Computed values

## K2NaNF6 in Fm-3m
DFT (LDA) results
energy of formation: -1.83 eV per atom

## Ni2HgGa in P42/mmc
DFT-r2SCAN results
energy of formation: -0.04 eV per atom

## Cd2Sn2AsSb3 in C2
DFT-PBEsol results
energy of formation: -0.01 eV per atom

## BeHg3TeS3 in Amm2
PET-OMAD-S+D3(BJ) (machine-learned potential) results
energy of formation: -0.32 eV per atom